First-principles data

We ran r2SCAN on a Zn atom (bonded to 4 O; 3.29 Å from the defect) at interstitial H (charge -1; as H on metal; nearest metals Ga at 1.6 Å, Zn at 1.9 Å, Zn at 2.6 Å, Ga at 2.7 Å and Ga at 3.1 Å) in amorphous In-Ga-Zn oxide (In:Ga:Zn = 1:3:6) (remark: not checked against measurements; a learned potential made the glass; usually not the lowest form at this charge; without the cell's charged background, about 0.2 eV higher per unit of positive charge; with the core hole its sign may differ) and found that its initial-state Zn 1s binding-energy shift (relative to its element's mean in the defect-free film) is -0.23 eV and its initial-state Zn 1s binding-energy shift (relative to the same atom without the defect) is -0.10 eV.

When a Zn atom (bonded to 4 O; 3.67 Å from the defect) at an O vacancy holding two H (charge 0; as two H on metals; the missing O was bonded to 2 Ga and 1 Zn; nearest metals Ga at 1.8 Å, Zn at 1.9 Å, Ga at 2.2 Å, Zn at 3.2 Å and Ga at 3.2 Å) in amorphous Ga-Zn-O with Ga:Zn = 1:1 is calculated with r2SCAN (remark: not checked against measurements; a learned potential made the glass; with the core hole its sign may differ), the initial-state Zn 1s binding-energy shift (relative to its element's mean in the defect-free film) is -0.51 eV and the initial-state Zn 1s binding-energy shift (relative to the same atom without the defect) is -0.22 eV.